Computed values

compound & space group & system & theory & density of states within about 0.2 eV of the Fermi level [states/eV per atom] \\
\hline
La4Sn2O & I4/mmm & (1 0 0) slab, t_film = 12.1 Å & GGA-PBEsol & 1.125 \\